Simulation summary

BaTi2O5 (C2/m), +1.5% biaxial strain in the (001) plane / r2SCAN meta-GGA / hole eff. mass (directional harmonic avg.) 3.052 mₑ
MgCdTe2 (R3m, #160), -0.75% biaxial strain in the (0001) plane / GLLB-SC / hole eff. mass (directional harmonic avg.) 0.322 mₑ
Ge3Sn3N8 (R3) / DFT (PBEsol) (remark: doubtful) / hole eff. mass (directional harmonic avg.) 1.833 mₑ
SrAl2HfO6 (Imm2, #44), -1.6% biaxial strain in the (001) plane / DFT (PBE) (remark: doubtful) / hole eff. mass (directional harmonic avg.) 1.181 mₑ